gaseous TeCl(NCO)⁻, doublet, anion of: chloro(isocyanato)tellurium by ωB97X-D3(BJ) => tellurium–chlorine distance 2.575 Å, tellurium–nitrogen distance 2.226 Å, chlorine–tellurium–nitrogen angle 178 deg